Simulation summary

When randomly distributed substitutional Ti on Si sites in TiSi (Pnma) (6.2 defects per 100 lattice sites, i.e. 12% of the Si sublattice, static lattice, directionally averaged) is calculated with LDA + Kubo-Greenwood on PBEsol geometries (remark: not checked against measurements; may be somewhat high, as the method gives the perfect crystal a resistivity too; the host has few or slow carriers, so it may be off severalfold; run without spin, though such a defect may be magnetic), the residual electrical resistivity is 169 uOhm cm and the residual resistivity per unit defect concentration is 27 μΩ cm per % of sites.
When the aqueous [Bi(HO2)2(H2O)4]⁺ ion (roughly octahedral, singlet, ligand bound by 2 O, protonated at O ×2; ligand, in any protonation state: peroxide) is calculated with B3LYP-D4/C-PCM with no outer waters, the O–H distance for the bond involving the most positive hydrogen atom is 0.973 Å, the zero-point vibrational energy is 341.2 kJ mol⁻¹ and the co-ordination number of the bismuth centre is 6.
When the Σ13 (510)[001] STGB in CsCl-type RuAl is calculated with PBEsol (remark: not checked against measurements), the W_sep (work of separation) is 4.32 J/m2.
We ran r2SCAN+rVV10//rev-vdW-DF2 on the elementary step CH2NH2* + * → CH2* + NH2* on tetragonal WSi2(112) with Si termination (remark: the same calculation in rev-vdW-DF2 missed its lab check) and found that its forward barrier Ea,fwd, referenced to the adsorbed reactant is 1.01 eV.
We ran detailed balance with unit sticking on r2SCAN+rVV10//rev-vdW-DF2 on AlBr3/Al3Sc(111) with mixed Al/Sc termination (remark: the same calculation in rev-vdW-DF2 missed its lab check on binding energies) and found that its log10 k_des(200 °C) in s⁻¹ is -5.2, its log10 k_des(300 °C) in s⁻¹ is -1.5 and its log10 k_des(400 °C) in s⁻¹ is 1.1.
When the gas-phase dissociative ionization e⁻ + BHF2 → BF2 + H⁺ + 2 e⁻ is calculated with PBE0-D3(BJ)//ωB97X-D3(BJ) (remark: not checked against measurements), the thermochemical onset at 0 K is 18.07 eV.
We ran ωB97M-V//ωB97X-D3(BJ) on gaseous Ta(NtBu)(NH2)2 (name: diamido(tert-butylimido)tantalum) and found that its contribution of tantalum 5d atomic orbitals to the molecular orbital holding the excess electron in the relaxed anion is 52 %, its contribution of tantalum 6s atomic orbitals to the molecular orbital holding the excess electron in the relaxed anion is 39 %, its proportion of the added electron's orbital lying outside the occupied shells of the free atoms at the optimized anion geometry is 6 % and its r.m.s. radius of the attached electron's orbital in the geometry-optimised anion is 2.1 Å.
When zinc blende GaN with Ca on 16.7% of the cation sites and Ti on 16.7% of the cation sites (stress-free, one quasi-random Ga32Ca8Ti8N48 cell) is calculated with r2SCAN+rVV10 (remark: not checked against measurements), the ΔE vs. wurtzite (B4) is 44.7 meV per formula unit.
We ran r2SCAN on the C_Si-V_Si complex in diamond cubic Si (Fd-3m) (charge state -2, C1 symmetry, close to Cs) (remark: the ground state's spin is unsure) and found that its average distance between the defect C and its 3 neighbouring Si atoms in a supercell of 64 lattice sites sampled at a single k-point is 1.875 Å and its total spin moment m_spin is 0 μ_B.
When a 4-atom Ir cluster on bare MgO(100) (lowest flat-lying form) is calculated with r2SCAN+rVV10 (remark: the flat form isn't level), the shortest intracluster Ir–Ir distance is 2.38 Å, the d_min to surface O is 2.06 Å, the net Bader charge of the cluster is -0.57 e, the sum of the Hirshfeld spin moments of the cluster atoms is 0.0 μ_B and the adhesion energy from a single-point free-cluster reference at the supported geometry (positive if bound) is 3.98 eV.
When the gas-phase reaction Sr(dmap)2 → Sr(dmap) + dmap (dmap: 1-dimethylamino-2-propoxo) is calculated with ωB97M(2)//PBE0-D3(BJ) (remark: not checked against measurements), the bond dissociation enthalpy, ΔH_298 is 431.5 kJ mol⁻¹.
We ran r2SCAN on HSE06 geometries on the F_C-V_Si complex in 4H-SiC (4H polytype, charge +2, spin 3/2, on the hexagonal site of Si and the quasi-cubic site of C, about Cs symmetry, nucleus: F with 2 Si at 1.89 to 1.90 Å, part of the defect, 3.29 Å from the atom with the most spin) (remark: a state with opposed spins is lower; not HSE06's ground state; in a test radical the isotropic part was over 25% off the all-electron value) and found that its a_iso(¹⁹F) is 7.41 MHz and its axial component b of the fluorine-19 hyperfine interaction (A∥ = a_iso + 2b) is 4.62 MHz.
We ran r2SCAN+rVV10 on TiO2:La (rutile, 2 La_Ti + 1 V_O in 8 f.u.) (lowest-energy configuration found, (110) film under -2% biaxial strain, space group P1) (remark: not checked against measurements; the rutile cell is probably only metastable; the rutile cell is partly reconstructed; for one orientation of the dopants) and found that its calculated band-gap energy is 3.1 eV.
When aniline adsorbed on θ-TaN(0001), with a full layer of NH in the places of the next N (associative (non-dissociative) adsorption at 1.12 nm⁻²) is calculated with r2SCAN+rVV10 (remark: an idealized termination), the net Bader charge of the adsorbate is 0.01 e and the ΔWF on adsorption is 0.38 eV.
We ran ωB97M-V//PBE0-D3(BJ) on the gas-phase reaction [Y(iBu)3]2 → 2 Y(iBu)3 (remark: not checked against measurements) and found that its dissociation enthalpy ΔH at 298 K is 198.8 kJ mol⁻¹, its Gibbs free energy of reaction at 298 K and 1 bar is 136 kJ mol⁻¹, its Gibbs free energy of reaction at 500 K and 1 bar is 90 kJ mol⁻¹ and its Gibbs free energy of reaction at 700 K and 1 bar is 44 kJ mol⁻¹.
When a H_i center in Mo (Im-3m) (most favorable position, H 4-fold coordinated by Mo) is calculated with r2SCAN, the partial charge on hydrogen from Bader analysis is -0.53 e and the V_Bader(H) is 3.4 Å^3.
When a N_O center in bixbyite In2O3 (charge 0, spin 1/2, about C1 symmetry, nucleus: In with 5 O at 2.10 to 2.21 Å and 1 N at 2.48 Å, 2.48 Å from the atom with the most spin) is calculated with HSE06, the CQ(¹¹⁵In) is -114 MHz, the EFG asymmetry parameter η is 0.68, the N↑ − N↓ in the atom's Voronoi cell is 0.018 electrons, the local s-channel spin population (PAW-sphere projection) is -0.007 electrons, the p-orbital spin population in the atom's PAW sphere is 0.004 electrons and the atomic d spin population ρd (PAW sphere) is 0.014 electrons.
We ran HSE06 ΔSCF on r2SCAN+rVV10 geometries on a C atom (bonded to 2 H, C and P) of intact adsorbed BuPO3H2 on dehydrated amorphous SiO2 with strained, exposed Si sites and 1.4 free OH/nm² (adsorbate coverage of 0.69 per nm²) (remark: not checked against measurements; one small patch, and a learned potential made the glass; the surface is metastable, as it has a lower form; at best metastable, as a reacted form is lower) and found that its core-level C 1s binding-energy shift (relative to C bonded to 2 H, C and P in gaseous BuPO3H2) is 1.05 eV.
When MoO2Cl2 adsorbed on a full inhibitor layer of dichlorodimethylsilane (bound by SiMe2Cl2 → SiC2H6* + 2 Cl*; 2.0 per nm²), less one molecule per cell, on bare W(110) (1.48 nm² cell) is calculated with optB88-vdW//r2SCAN+rVV10 (remark: not checked against measurements), the E_ads of the molecule (negative = bound) is -4.39 eV.
We ran DD-r2SCAN on Li on Al's site in alpha-Al2O3 (R-3c) (in its lowest form at each charge) (remark: not checked against measurements) and found that its transition level ε(-/2-) measured from the VBM is 2.53 eV, its pressure coefficient of ε(-1/-2) − EV is 2 meV/GPa and its pressure dependence of the (-1/-2) level depth below EC, d(EC − ET)/dP is 49 meV/GPa.
We ran HSE06 on an N vacancy near the interface of Si3N4 on the polar faces of Al0.25Ga0.75N (5.8 Å into the Al0.25Ga0.75N from interface 2, the N face, (000-1), of Al0.25Ga0.75N against Si3N4, at a site bonded to 2 Al + 2 Ga) (remark: one site in one model; this method missed its lab check) and found that its isotropic HFCC (69Ga) of the atom with the largest spin population, charge state +2 is 190.3 MHz.
We ran scalar-relativistic PBE0 on a neutral Ta atom interacting with a neutral W atom in vacuum (lowest state found, E(AB) − E(A) − E(B)) (remark: not checked against measurements) and found that its interaction energy ΔE_int at 1 Å is 258.2 eV.
When a free-standing (100) slab of polar orthorhombic (Pca21) Hf0.5Zr0.5O2 with 2 cation layers (polar c axis, layer-by-layer Hf/Zr ordering, 2 adsorbed H2O per face per 26 Å² surface unit cell) is calculated with r2SCAN+rVV10 (remark: not checked against measurements), the effective CN in cation plane 1, counted from the surface toward which the polarization points is 6.5 and the effective CN in cation plane 2, counted from the surface toward which the polarization points is 6.4.
We ran ωB97M-V//ωB97X-D3(BJ) on the gas-phase dissociative ionization e⁻ + GeHI2 → GeHI⁺ + I + 2 e⁻ (remark: not checked against measurements) and found that its thermochemical onset at 0 K is 10.24 eV.
When a parallel bilayer of MoS2 with its upper layer shifted 5/12 of the cell's long diagonal from AbA AbA stacking (under a vertical pressure of 2 GPa, sites lettered from the bottom, anions in capitals, AbA BcB is at 1/3) is calculated with r2SCAN+rVV10 (remark: not checked against measurements), the generalised stacking-fault enthalpy measured from the AbA BcB registry is 14.34 meV per unit cell, the perpendicular distance between facing atomic planes of neighbouring layers is 2.958 Å and the out-of-plane potential difference (top minus bottom, in vacuum) is -54.1 mV.
We ran RPBE on rescaled rev-vdW-DF2 geometries on one Mo atom filling a monovacancy 3.8 Å beneath the Ir(100) surface (remark: the same calculation in rev-vdW-DF2 missed its lab check on pure metals; the real surface reconstructs, unlike this one) and found that its substitutional energy of Mo at the Ir site (μ_Mo and μ_Ir from the pure solids) is -0.95 eV.
When the gas-phase reaction TaCl4(NHMe) → TaHCl4 + HN=CH2 is calculated with ωB97M-V//PBE0-D3(BJ) (remark: not checked against measurements; the saddle lies below the separated products), the single-step enthalpy barrier at 298 K is 179.9 kJ mol⁻¹, the one-step activation free energy at 298 K and 1 bar is 185 kJ mol⁻¹, the one-step activation free energy at 500 K and 1 bar is 187 kJ mol⁻¹ and the one-step activation free energy at 700 K and 1 bar is 190 kJ mol⁻¹.
When a C atom (bonded to H and 2 C, and to Ti of the surface; one of 2 alike) of intact adsorbed thiophene on bare C54-TiSi2(001) (coverage 0.64 per nm²) is calculated with RPBE ΔSCF on r2SCAN+rVV10 geometries (remark: not checked against measurements; the thin slab distorts; the surface is metastable, as it has a lower form), the core-level C 1s binding-energy shift (relative to C bonded to H and 2 C in gaseous thiophene, after adding the adsorbate-free surface's work function) is -2.42 eV.
We ran HSE06 on interstitial H inside the layer in free-standing monolayer 2H-WSe2 (remark: such sites, shapes and spins missed their lab check) and found that its net spin polarization N_↑ − N_↓ in the +1 charge state is 0.0 μ_B, its H–W bond length to the nearest neighbor (q = +1) is 1.92 Å, its Bader charge of H for the defect in charge state +1 is -0.39 e, its net spin polarization N_↑ − N_↓ in the 0 charge state is 1 μ_B, its H–W bond length to the nearest neighbor (q = 0) is 1.85 Å and its Bader charge of H for the defect in charge state 0 is -0.33 e.
When SrPd3O4 (Pm-3n) (r2SCAN structure) is calculated with r2SCAN (remark: it has a gap, or nearly one, in some functional, so may be no metal), the G/A (ballistic) across (001) is 0.0662 ×10¹⁵ S/m², the G/A (ballistic) across (110) is 0.0681 ×10¹⁵ S/m² and the G/A (ballistic) across (111) is 0.0683 ×10¹⁵ S/m².
We ran r2SCAN+rVV10 on tetragonal (P42/nmc) ZrO2 with Ge on 3.12% of the cation sites (stress-free, one quasi-random Zr31GeO64 cell) and found that its ⟨Z*⟩ of Ge is 3.86 e, its ⟨Z*⟩ of Zr is 5.44 e and its ⟨Z*⟩ of O is -2.70 e.
When SO2 on the bare TiN(100) surface (associative (non-dissociative) adsorption at 0.86 nm⁻²) is calculated with vdW-DF2, the closest bonding distance of adsorbate O to surface Ti is 2.04 Å.